Relaxed structures from a DFT study of Al on Si's site near the interface of SiO2 on the polar faces of Al0.25Ga0.75N

They can include metastable forms and reference structures, such as a clean host or a free molecule. Learned potentials proposed many of the starting structures, and made any amorphous part.

A periodic cell (Al21Ga59H6N75O73Si32, net moment 1 μB), relaxed in HSE06:
266
Lattice="11.4786 0 0 -0.4415 11.4701 0 0.8757 -0.6175 24.9292" pbc="T T T"
N 8.507 7.195 0.485
N 2.275 8.788 0.607
N 4.592 10.987 0.553
N 9.383 4.12 0.663
N 6.23 4.901 0.743
N 0.138 6.414 0.709
N 5.39 7.867 0.654
N 7.199 1.873 0.843
N 1.013 3.351 0.844
N 3.24 5.714 0.763
N 7.752 10.28 0.85
N 1.867 0.37 0.883
N 10.362 1.085 0.93
N 10.749 9.536 0.856
N 4.119 2.668 0.963
Ga 8.031 5.4 1.233
Ga 10.285 7.692 1.249
Ga 4.085 9.207 1.235
Ga 6.758 0.048 1.328
Ga 3.728 0.808 1.303
Ga 11.133 4.664 1.33
Ga 7.148 8.461 1.286
Al 1.046 10.026 1.308
Ga 8.998 2.355 1.386
Ga 2.761 3.939 1.432
Al 4.997 6.17 1.389
Ga 1.864 7.023 1.362
Al 9.465 10.808 1.433
Al 0.583 1.611 1.457
Ga 5.901 3.164 1.472
N 8.022 5.428 3.224
N 10.259 7.694 3.224
N 7.134 8.453 3.248
N 4.096 9.196 3.245
N 1.077 9.962 3.233
N 6.749 0.064 3.279
N 3.715 0.825 3.278
N 0.61 1.618 3.32
N 8.956 2.376 3.33
N 11.15 4.662 3.279
N 4.982 6.187 3.289
N 1.941 6.978 3.316
N 9.42 10.763 3.305
N 5.898 3.185 3.39
N 2.789 3.971 3.362
Ga 1.935 0.303 3.876
Ga 10.304 1.094 3.913
Ga 7.19 1.847 3.947
Ga 4.112 2.629 3.93
Ga 1.01 3.41 3.942
Ga 9.371 4.181 3.91
Al 6.306 4.952 3.911
Al 3.244 5.717 3.925
Ga 0.133 6.448 3.896
Ga 8.492 7.201 3.884
Al 5.406 7.958 3.872
Al 2.366 8.738 3.896
Ga 10.762 9.477 3.867
Ga 7.633 10.244 3.895
Ga 4.556 10.989 3.915
N 1.923 0.32 5.824
N 10.298 1.089 5.849
N 6.311 4.948 5.808
N 3.219 5.726 5.823
N 8.502 7.222 5.839
N 5.399 7.997 5.782
N 2.387 8.714 5.821
N 10.751 9.488 5.812
N 7.173 1.815 5.886
N 4.1 2.625 5.874
N 0.978 3.422 5.872
N 9.423 4.19 5.858
N 0.163 6.424 5.863
N 7.6 10.285 5.857
N 4.581 10.985 5.882
Ga 8.962 2.375 6.441
Al 11.162 4.669 6.45
Al 1.911 6.955 6.42
Al 4.127 9.228 6.442
Ga 1.035 10.007 6.44
Ga 9.406 10.759 6.431
Al 6.749 0.065 6.469
Ga 3.685 0.82 6.469
Ga 0.594 1.601 6.454
Ga 5.881 3.163 6.477
Ga 2.765 3.93 6.452
Ga 8.063 5.44 6.507
Ga 4.998 6.22 6.5
Ga 10.279 7.719 6.452
Ga 7.157 8.484 6.487
N 11.165 4.641 8.332
N 1.916 6.934 8.325
N 6.745 0.088 8.364
N 3.655 0.862 8.431
N 0.625 1.559 8.398
N 8.959 2.367 8.36
N 5.849 3.207 8.434
N 2.797 3.893 8.389
N 10.254 7.745 8.396
N 4.163 9.206 8.356
N 1.043 10.064 8.405
N 9.415 10.749 8.367
N 8.02 5.421 8.46
N 5.048 6.222 8.494
N 7.118 8.461 8.452
Al 4.105 2.657 8.936
Ga 0.098 6.44 8.923
Ga 2.366 8.736 8.897
Al 1.924 0.343 9.001
Ga 10.286 1.082 8.953
Ga 7.193 1.889 9.01
Ga 1.016 3.369 9.025
Ga 9.398 4.144 9.013
Ga 3.265 5.659 9.027
Ga 10.747 9.513 9.048
Ga 7.639 10.262 8.989
Ga 4.552 11.011 9
Al 6.309 4.93 9.133
Ga 8.493 7.217 9.096
Al 5.409 7.985 9.143
N 4.077 2.693 10.783
N 0.137 6.47 10.843
N 2.34 8.667 10.837
N 1.949 0.352 10.949
N 10.281 1.099 10.856
N 9.42 4.09 10.927
N 7.673 10.278 10.906
N 7.247 1.897 10.953
N 0.981 3.289 10.971
N 3.193 5.7 11.017
N 8.515 7.226 11.035
N 10.791 9.557 11.046
N 4.516 10.995 10.995
N 6.308 4.916 11.095
N 5.33 8.062 11.13
Al 1.858 6.928 11.156
Ga 3.747 0.944 11.371
Ga 6.775 0.103 11.508
Al 0.526 1.521 11.526
Al 9.01 2.351 11.538
Ga 11.187 4.657 11.512
Ga 1.134 10.017 11.494
Ga 9.41 10.819 11.524
Ga 5.822 3.069 11.588
Ga 2.736 3.866 11.654
Ga 8.154 5.394 11.67
Ga 10.311 7.716 11.719
Ga 7.204 8.53 11.675
Al 3.926 9.306 11.657
Ga 4.968 6.204 11.796
O 11.716 0.929 13.14
O 5.184 2.099 13.079
O 2.751 9.658 13.109
O 9.326 2.134 13.229
H 2.788 3.751 13.178
O 11.41 5.165 13.236
H 10.534 7.846 13.235
O 6.933 -0.083 13.274
O 8.731 5.296 13.38
O 7.534 8.917 13.437
O 5.013 6.101 13.627
O 9.084 11.046 13.713
Si 10.312 1.083 13.934
Si 7.503 10.409 14.022
Si 10.121 5.264 14.185
Si 5.299 2.361 14.675
Si 3.059 9.317 14.71
O 6.451 3.514 14.844
O 3.406 7.76 14.792
O 4.369 10.2 14.949
Si 4.226 6.381 15.004
O 3.818 2.763 15.195
O 10.222 4.016 15.202
O 3.058 5.267 15.235
O 10.152 6.564 15.188
O 10.683 1.478 15.456
O 6.942 10.485 15.547
O 5.741 1.109 15.583
O 1.229 3.252 15.661
Si 2.75 3.792 15.825
O 1.883 9.585 15.793
Si 5.423 11.003 15.864
Si 11.141 2.966 15.978
O 7.839 5.606 15.964
Si 7.213 4.096 16.145
Si 9.025 6.694 16.321
O 5.157 6.529 16.364
O 8.683 8.285 16.53
O 10.938 9.694 16.667
O 8.241 3.018 16.766
Si 0.994 9.435 17.151
O 6.053 4.262 17.268
O 3.006 3.874 17.398
Si 9.493 9.423 17.366
O 4.962 10.67 17.369
O 10.732 3.077 17.552
O 8.621 10.766 17.645
Si 5.691 5.768 17.726
O 9.558 6.239 17.783
O 1.122 7.989 17.919
Si 9.191 2.99 18.087
O 1.467 10.573 18.221
O 7.014 6.297 18.563
Si 3.18 4.682 18.76
O 4.467 5.672 18.769
Si 5.43 -0.333 18.91
O 9.024 1.617 18.896
O 9.886 8.937 18.863
Si 8.524 0.096 18.972
O 1.899 5.633 19.003
Si 8.538 5.804 18.964
O 4.515 0.992 19.123
O 8.711 4.193 19.074
O 6.947 0.089 19.182
Si 1.455 7.157 19.292
Si 1.702 -0.331 19.736
O 3.401 3.495 19.821
O 4.529 9.856 19.809
O 2.067 1.236 19.867
O 2.685 7.92 20.01
Si 3.538 1.908 20.052
Si 9.97 9.871 20.19
O 11.22 10.879 20.176
O 9.027 6.485 20.343
O 11.669 6.994 20.308
O 8.677 10.814 20.279
Si 3.343 9.217 20.713
O 2.201 10.361 20.798
Si 10.279 7.184 21.097
O 10.052 8.766 21.342
O 4.15 1.879 21.536
O 5.893 -0.058 22.135
O 3.789 8.775 22.221
Si 5.144 1.267 22.619
O 10.244 6.592 22.641
O 6.071 8.543 22.868
O 1.635 7.261 23.215
O 6.091 2.359 23.341
O 8.786 3.883 23.294
O 11.46 4.256 23.269
O 5.512 5.033 23.334
O 7.61 6.105 23.306
O 10.303 1.835 23.375
O 2.734 4.586 23.379
O 1.574 0.674 23.452
O 8.511 8.329 23.525
Ga 5.931 10.346 23.499
O 4.171 6.895 23.637
Si 2.918 8.172 23.588
O 10.281 10.268 23.647
O 7.678 10.846 23.586
Ga 7.031 3.973 23.702
Ga 1.159 5.556 23.668
Si 9.01 6.791 23.678
Al 6.062 6.899 23.668
O 4.137 0.597 23.767
Si 10.223 3.379 23.769
O 2.194 9.7 23.75
Ga 11.322 0.486 23.887
Si 4.032 5.261 23.941
Si 2.756 -0.197 24.048
Si 8.803 9.824 24.024
H 8.068 1.246 24.75
H 1.93 2.73 24.75
H 11.608 8.993 24.764
H 5.102 2.124 24.879

A periodic cell (Al21Ga59H6N75O73Si32, charge -1), relaxed in HSE06:
266
Lattice="11.4786 0 0 -0.4415 11.4701 0 0.8757 -0.6175 24.9292" pbc="T T T"
N 8.604 7.179 0.508
N 4.645 11.004 0.621
N 9.433 4.103 0.677
N 0.201 6.415 0.722
N 5.476 7.874 0.728
N 6.263 4.918 0.759
N 3.285 5.716 0.811
N 1.923 0.307 0.88
N 10.433 1.07 0.942
N 7.26 1.876 0.862
N 1.076 3.333 0.851
N 10.835 9.534 0.906
N 7.808 10.272 0.892
N 4.175 2.652 0.992
Ga 8.081 5.391 1.249
Ga 11.185 4.656 1.34
Ga 10.361 7.69 1.302
Ga 7.228 8.454 1.336
Ga 4.195 9.232 1.338
Ga 6.802 0.05 1.354
Ga 3.789 0.785 1.356
Ga 9.061 2.34 1.405
Al 5.04 6.187 1.43
Al 0.657 1.585 1.47
Ga 5.956 3.169 1.478
Ga 2.827 3.933 1.458
Ga 1.907 6.968 1.491
N 2.383 8.765 1.471
Al 1.097 10.018 1.504
Al 9.523 10.797 1.464
N 8.072 5.423 3.244
N 6.809 0.084 3.316
N 3.754 0.825 3.331
N 0.659 1.635 3.335
N 11.189 4.659 3.292
N 5.031 6.188 3.335
N 10.319 7.696 3.273
N 7.216 8.446 3.297
N 9.453 10.771 3.338
N 9.012 2.374 3.35
N 5.951 3.188 3.406
N 2.845 3.955 3.392
N 4.262 9.23 3.378
N 1.034 10.056 3.398
N 1.962 6.88 3.45
Al 2.425 8.745 3.641
Ga 10.358 1.094 3.937
Ga 9.42 4.176 3.927
Al 6.354 4.951 3.933
Ga 8.554 7.192 3.919
Al 5.486 7.956 3.935
Ga 10.773 9.488 3.948
Ga 7.673 10.251 3.927
Ga 1.973 0.343 3.961
Ga 7.246 1.854 3.968
Ga 4.166 2.624 3.956
Ga 1.056 3.42 3.96
Al 3.298 5.695 3.988
Ga 0.169 6.431 3.963
Ga 4.624 11.008 3.974
N 6.362 4.941 5.834
N 5.462 7.981 5.839
N 2.43 8.715 5.808
N 1.964 0.345 5.895
N 10.342 1.091 5.879
N 7.22 1.82 5.914
N 4.147 2.629 5.907
N 1.016 3.426 5.898
N 9.467 4.187 5.882
N 3.277 5.711 5.88
N 0.187 6.417 5.922
N 8.547 7.215 5.877
N 10.772 9.486 5.882
N 7.642 10.287 5.896
N 4.628 11.005 5.938
Al 1.958 6.974 6.4
Al 4.153 9.223 6.419
Ga 1.097 9.991 6.422
Al 6.792 0.069 6.499
Ga 3.73 0.827 6.507
Ga 0.631 1.61 6.497
Ga 9.005 2.376 6.462
Ga 5.926 3.164 6.498
Ga 2.804 3.926 6.479
Al 11.201 4.666 6.484
Ga 8.107 5.435 6.531
Ga 5.05 6.213 6.53
Ga 10.316 7.715 6.497
Ga 7.205 8.483 6.52
Ga 9.444 10.765 6.472
N 1.947 6.93 8.335
N 6.785 0.091 8.397
N 0.653 1.565 8.44
N 8.993 2.369 8.387
N 2.822 3.889 8.417
N 11.196 4.634 8.368
N 10.287 7.745 8.44
N 4.203 9.205 8.359
N 1.077 10.069 8.415
N 9.45 10.755 8.41
N 3.688 0.866 8.47
N 5.882 3.21 8.46
N 8.053 5.419 8.49
N 5.086 6.219 8.522
N 7.159 8.461 8.487
Ga 0.135 6.437 8.935
Ga 2.401 8.741 8.874
Al 1.953 0.338 9.022
Ga 10.318 1.087 8.984
Ga 7.226 1.892 9.025
Al 4.135 2.659 8.951
Ga 9.429 4.144 9.039
Ga 3.298 5.661 9.025
Ga 7.674 10.262 9.01
Ga 4.583 11.006 9.001
Ga 1.047 3.369 9.062
Ga 8.529 7.215 9.122
Al 5.44 7.986 9.146
Ga 10.795 9.516 9.064
Al 6.338 4.932 9.155
N 4.095 2.703 10.793
N 2.373 8.667 10.812
N 10.303 1.103 10.889
N 0.168 6.466 10.866
N 7.701 10.277 10.929
N 1.971 0.354 10.98
N 7.269 1.9 10.97
N 1.001 3.29 11.012
N 9.442 4.091 10.954
N 3.221 5.702 11.019
N 4.538 10.995 11.002
N 6.321 4.922 11.121
Al 1.893 6.935 11.123
N 8.546 7.222 11.061
N 5.357 8.061 11.142
N 10.831 9.556 11.072
Ga 3.772 0.95 11.378
Ga 6.795 0.103 11.504
Ga 11.209 4.662 11.541
Ga 1.181 10.007 11.528
Ga 9.443 10.813 11.523
Al 0.549 1.518 11.562
Al 9.027 2.353 11.559
Ga 5.839 3.071 11.584
Al 3.948 9.302 11.627
Ga 2.762 3.877 11.662
Ga 8.168 5.393 11.68
Ga 10.347 7.717 11.736
Ga 7.228 8.524 11.68
Ga 4.977 6.211 11.812
O 5.174 2.08 13.057
O 2.688 9.645 13.069
O 11.71 0.934 13.18
H 2.82 3.801 13.187
O 6.918 -0.096 13.272
O 9.315 2.132 13.254
O 11.364 5.174 13.272
H 10.555 7.845 13.254
O 8.677 5.267 13.407
O 7.541 8.905 13.446
O 4.948 6.145 13.655
O 9.068 11.045 13.752
Si 10.296 1.078 13.959
Si 7.491 10.398 14.017
Si 10.068 5.268 14.207
Si 5.253 2.362 14.646
Si 2.96 9.328 14.679
O 6.382 3.529 14.838
O 3.32 7.778 14.843
O 4.264 10.229 14.908
Si 4.153 6.398 15.031
O 3.756 2.744 15.136
O 10.174 4.034 15.24
O 10.061 6.581 15.196
O 3.005 5.262 15.263
O 5.713 1.115 15.546
O 10.645 1.484 15.485
O 6.868 10.449 15.521
O 1.177 3.256 15.677
O 1.713 9.623 15.673
Si 2.711 3.767 15.812
Si 5.361 11.005 15.799
Si 11.09 2.975 16.001
O 7.74 5.611 15.958
Si 7.136 4.099 16.148
Si 8.917 6.702 16.312
O 5.066 6.531 16.407
O 8.528 8.281 16.515
O 10.719 9.774 16.522
O 8.175 3.029 16.77
Si 0.763 9.432 16.987
O 5.975 4.25 17.272
Si 9.325 9.459 17.306
O 4.894 10.702 17.302
O 3.023 3.772 17.379
O 10.67 3.083 17.574
O 0.767 7.912 17.61
O 8.445 10.787 17.619
Si 5.588 5.741 17.758
O 9.448 6.246 17.773
Si 9.123 2.993 18.094
O 1.247 10.515 18.113
O 6.91 6.272 18.596
Si 3.053 4.635 18.72
Si 5.32 -0.247 18.819
O 1.74 5.59 18.765
O 4.355 5.606 18.791
O 9.784 8.978 18.786
O 8.961 1.616 18.898
Si 8.395 0.117 18.962
O 4.394 1.071 18.996
Si 8.449 5.803 18.968
Si 1.261 7.125 18.962
O 8.637 4.193 19.08
O 6.818 0.19 19.156
O 2.577 7.982 19.331
Si 1.535 -0.376 19.635
O 4.396 9.936 19.681
O 1.985 1.158 19.827
O 3.173 3.482 19.84
Si 3.425 1.892 20.023
O 11.611 7.034 20.145
Si 9.843 9.882 20.136
O 11.046 10.946 20.096
O 8.514 10.775 20.247
O 8.977 6.492 20.325
Si 3.163 9.114 20.306
O 1.995 10.186 20.623
Si 10.259 7.193 21.033
O 10.01 8.773 21.272
O 4.111 1.803 21.467
O 3.519 8.322 21.648
O 5.96 0.032 22.22
Si 5.133 1.332 22.62
O 10.271 6.588 22.567
O 5.892 8.56 23.037
O 1.427 7.307 23.06
Si 2.837 8.072 23.077
O 5.956 2.569 23.275
O 8.77 3.726 23.331
O 11.434 4.31 23.286
O 1.634 0.3 23.352
O 10.5 1.832 23.36
O 2.765 4.679 23.388
O 5.498 5.346 23.389
O 7.718 6.06 23.364
Ga 5.978 10.274 23.484
O 8.601 8.296 23.575
O 7.728 10.84 23.634
Ga 7.024 4.103 23.706
Ga 1.156 5.587 23.678
Si 9.119 6.779 23.698
Al 6.252 7.065 23.729
O 10.32 10.22 23.679
O 4.135 0.678 23.784
Si 10.253 3.35 23.784
O 2.728 9.558 23.753
Ga 11.409 0.419 23.902
O 3.838 7.06 23.906
Si 4.007 5.42 24.021
Si 2.901 -0.328 24.056
Si 8.836 9.803 24.063
H 8.129 1.235 24.769
H 2.011 2.742 24.759
H 11.699 8.984 24.814
H 5.124 2.112 24.906

A periodic cell (Al21Ga59H6N75O73Si32, charge +1), relaxed in HSE06:
266
Lattice="11.4786 0 0 -0.4415 11.4701 0 0.8757 -0.6175 24.9292" pbc="T T T"
N 8.412 7.176 0.477
N 9.307 4.08 0.639
N 5.284 7.881 0.586
N 4.482 10.954 0.558
N 6.147 4.901 0.718
N 0.036 6.365 0.741
N 1.792 0.248 0.814
N 7.12 1.845 0.813
N 0.95 3.297 0.809
N 3.146 5.692 0.76
N 2.115 8.732 0.805
N 7.639 10.252 0.834
N 10.307 1.043 0.884
N 10.67 9.505 0.868
N 4.048 2.634 0.985
Ga 7.957 5.368 1.221
Ga 6.662 0.031 1.322
Ga 3.637 0.778 1.326
Ga 11.048 4.599 1.331
Ga 10.185 7.658 1.271
Ga 7.051 8.438 1.279
Ga 4.006 9.191 1.288
Al 0.526 1.548 1.419
Ga 8.93 2.312 1.352
Ga 2.69 3.901 1.435
Al 4.915 6.167 1.363
Al 9.362 10.779 1.4
Ga 5.835 3.153 1.45
Ga 1.744 6.918 1.461
Al 0.913 9.999 1.476
N 7.949 5.401 3.204
N 10.179 7.67 3.233
N 7.046 8.429 3.233
N 6.66 0.046 3.265
N 3.627 0.799 3.282
N 0.549 1.585 3.283
N 8.885 2.346 3.294
N 11.078 4.627 3.269
N 4.904 6.176 3.265
N 4.013 9.172 3.261
N 0.983 9.948 3.324
N 9.334 10.739 3.277
N 5.829 3.17 3.369
N 2.716 3.949 3.355
N 1.857 6.939 3.37
Ga 1.859 0.298 3.923
Ga 10.231 1.07 3.89
Ga 7.12 1.831 3.934
Ga 4.048 2.611 3.926
Ga 0.94 3.38 3.937
Ga 9.295 4.149 3.897
Al 6.232 4.934 3.899
Al 3.179 5.686 3.944
Ga 0.039 6.41 3.923
Ga 8.404 7.174 3.88
Al 5.33 7.933 3.886
Al 2.288 8.707 3.936
Ga 10.649 9.454 3.9
Ga 7.547 10.226 3.882
Ga 4.48 10.973 3.929
N 1.855 0.309 5.848
N 10.231 1.077 5.82
N 9.356 4.174 5.838
N 6.242 4.934 5.792
N 3.158 5.705 5.828
N 8.426 7.204 5.823
N 5.327 7.979 5.783
N 2.319 8.695 5.838
N 10.671 9.473 5.825
N 7.526 10.27 5.834
N 7.107 1.802 5.867
N 4.037 2.61 5.864
N 0.914 3.406 5.861
N 0.091 6.405 5.869
N 4.51 10.968 5.88
Ga 8.896 2.362 6.429
Al 11.094 4.649 6.449
Al 1.848 6.932 6.43
Ga 0.963 9.985 6.448
Ga 9.326 10.755 6.42
Al 6.682 0.053 6.46
Ga 3.626 0.812 6.478
Ga 0.517 1.595 6.453
Ga 5.819 3.151 6.474
Ga 2.704 3.912 6.459
Ga 7.996 5.421 6.498
Ga 4.935 6.201 6.513
Ga 10.2 7.696 6.45
Ga 7.089 8.47 6.482
Al 4.061 9.211 6.455
N 6.684 0.082 8.346
N 8.902 2.365 8.342
N 11.108 4.634 8.325
N 1.864 6.923 8.324
N 9.342 10.754 8.342
N 3.601 0.857 8.431
N 0.558 1.561 8.383
N 5.794 3.201 8.427
N 2.746 3.887 8.392
N 7.966 5.41 8.444
N 10.187 7.728 8.377
N 7.061 8.454 8.436
N 4.101 9.193 8.359
N 0.978 10.046 8.407
N 4.991 6.211 8.496
Ga 10.221 1.079 8.944
Al 4.056 2.655 8.945
Ga 11.524 6.436 8.916
Ga 2.31 8.717 8.913
Al 1.857 0.341 8.957
Ga 7.141 1.881 9.001
Ga 0.964 3.369 9.019
Ga 9.343 4.138 9.013
Ga 10.654 9.501 9.008
Ga 7.574 10.257 8.978
Ga 4.503 10.995 8.998
Al 6.262 4.926 9.132
Ga 3.208 5.655 9.05
Ga 8.432 7.204 9.086
Al 5.359 7.976 9.142
N 10.235 1.103 10.84
N 4.04 2.677 10.797
N 11.563 6.482 10.82
N 1.877 0.347 10.89
N 7.214 1.894 10.931
N 9.382 4.092 10.927
N 2.279 8.674 10.868
N 7.614 10.283 10.884
N 0.947 3.299 10.956
N 3.148 5.705 11.043
N 8.465 7.224 11.015
N 10.688 9.551 10.986
N 4.469 10.986 10.986
N 6.283 4.924 11.083
N 5.298 8.059 11.105
Al 1.796 6.925 11.216
Ga 3.672 0.91 11.287
Ga 1.009 10.017 11.328
Ga 6.724 0.11 11.501
Al 0.483 1.538 11.487
Al 8.971 2.352 11.534
Ga 11.153 4.667 11.499
Ga 9.346 10.831 11.514
Ga 5.804 3.085 11.574
Ga 2.698 3.859 11.674
Ga 8.131 5.404 11.686
Ga 10.249 7.716 11.703
Ga 7.164 8.532 11.657
Al 3.907 9.286 11.687
Ga 4.948 6.214 11.792
O 11.733 0.971 13.105
O 5.3 2.235 13.119
O 9.319 2.15 13.221
H 2.764 3.705 13.193
O 11.497 5.239 13.19
H 10.521 7.884 13.205
O 2.97 9.513 13.198
O 6.943 -0.102 13.255
O 8.826 5.397 13.361
O 7.583 8.92 13.401
O 5.1 6.196 13.612
O 9.124 11.066 13.636
Si 10.338 1.118 13.906
Si 7.558 10.414 13.976
Si 10.219 5.332 14.162
Si 5.447 2.496 14.694
Si 3.251 9.349 14.804
O 6.57 3.672 14.876
Si 4.389 6.405 15.042
O 4.442 10.389 15.034
O 10.329 4.04 15.118
O 3.687 7.844 15.073
O 3.171 5.326 15.172
O 10.292 6.601 15.201
O 3.971 2.835 15.268
O 10.751 1.515 15.418
O 1.349 3.274 15.549
O 7.085 10.534 15.517
O 5.99 1.254 15.554
Si 6.045 -0.319 15.833
Si 2.845 3.863 15.784
O 2.015 9.596 15.837
Si 11.265 3.005 15.895
O 8.01 5.641 16.031
Si 7.376 4.134 16.192
O 5.356 6.418 16.378
Si 9.186 6.744 16.354
O 8.85 8.337 16.555
O 8.421 3.034 16.746
O 11.1 9.764 16.748
Si 1.154 9.447 17.2
O 2.998 4.02 17.364
O 6.263 4.225 17.378
Si 9.646 9.466 17.412
O 5.253 10.894 17.368
O 10.92 3.169 17.479
O 8.756 10.797 17.687
Si 5.846 5.731 17.781
O 9.719 6.314 17.824
Si 9.397 3.043 18.046
O 1.22 7.996 17.977
O 1.704 10.525 18.3
O 7.152 6.305 18.62
Si 3.259 4.738 18.752
O 4.583 5.679 18.782
Si 5.711 -0.177 18.903
O 9.318 1.678 18.874
O 10.028 8.973 18.914
Si 8.768 0.188 19.009
O 8.893 4.22 19.047
Si 8.689 5.824 18.973
O 2.006 5.684 19.123
O 4.715 1.064 19.203
O 7.198 0.252 19.298
Si 1.578 7.212 19.363
O 4.883 9.887 19.638
Si 1.986 -0.412 19.827
O 3.461 3.505 19.752
O 2.223 1.18 19.907
Si 3.646 1.947 20.05
O 2.867 7.985 19.996
Si 10.169 9.876 20.252
O 8.991 10.959 20.313
O 9.174 6.461 20.376
O 11.821 7.095 20.444
O 11.565 10.662 20.358
Si 3.749 9.221 20.533
O 2.654 10.382 20.827
Si 10.369 7.209 21.152
O 10.055 8.768 21.402
O 4.171 2.033 21.564
O 4.472 8.348 21.792
O 5.718 -0.05 22.17
O 5.651 8.576 22.594
Si 5.077 1.336 22.654
O 10.241 6.62 22.711
O 1.508 0.153 23.285
O 10.367 1.805 23.335
O 8.722 3.809 23.279
O 11.384 4.253 23.252
O 2.617 4.686 23.346
O 5.396 5.118 23.308
O 7.536 6.063 23.261
O 6.06 2.386 23.385
O 1.471 7.369 23.421
O 8.332 8.277 23.51
Ga 5.753 10.331 23.51
O 7.509 10.766 23.549
Al 5.991 6.944 23.579
O 2.924 9.623 23.569
Si 10.171 3.336 23.744
Ga 6.969 4.024 23.677
Ga 1.017 5.578 23.704
Si 8.935 6.772 23.667
O 4.026 6.962 23.725
O 10.132 10.205 23.665
Ga 11.29 0.385 23.842
O 4.003 0.751 23.789
Si 2.828 -0.338 23.985
Si 3.927 5.288 23.953
Si 2.787 8.055 23.99
Si 8.651 9.774 24.007
H 7.969 1.23 24.72
H 1.877 2.725 24.718
H 11.533 8.945 24.774
H 5.018 2.089 24.904
